First-principles data

rVV10 run on S6 Sn1 Ta2 [P1̄] finished: mean atomic volume = 23.4 Å3/atom
M05-2X run on Cd3 Se5 Te1 Zn3 [P3m1], -0.8% (0001) biaxial strain finished: calculated band gap = 3.77 eV
PBEsol+SOC run on Ca1 Mn2 O5 [Pmmn] finished: net magnetic moment μ = 0.00 μB/atom
PBEsol+SOC run on Ba1 Nd1 O5 V2 [P4/mmm] finished: net magnetic moment μ = 0.39 μB/atom
DFT-PBEsol run on Ca1 Ge2 O6 Zn1 [R3̄] (remark: doubtful) finished: hole conductivity effective mass (directional harmonic mean) = 2.162 m_e
DFT-r2SCAN run on ZnCuAl4O8 [F-43m], at 8 GPa finished: lattice constant a = 7.984 Å, ρ = 4.762 g cm⁻³, mean nearest-neighbour distance = 1.894 Å
RS-DDH run on Al1 Bi1 O3 [P2₁/m] finished: calculated band gap = 4.44 eV
r²SCAN+D3(BJ) run on CsMg2Hg2As3 [Pmmm] (remark: doubtful: it includes the strain energy of another functional's geometry) finished: formation energy per atom = -0.48 eV atom⁻¹
DFT-HSE06 run on VSn2PtSe8 [P3m1], +1.6% uniaxial strain along [0001], other dimensions held finished: max. atomic spin moment ms = 1.532 μB
AK13 run on MgSn2ZnO4 [Imm2] (remark: doubtful) finished: hole conductivity effective mass (directional harmonic mean) = 1.530 m_e
MACE-MPA-0 (machine-learned potential) run on As3 Ba2 Fe2 P1 Rh2 [C2], pressure: 4.5 GPa finished: mean atomic volume = 19.5 Å3/atom
WC run on C1 Mg1 Mn2 [R3m] finished: net magnetic moment μ = 1.00 μB/atom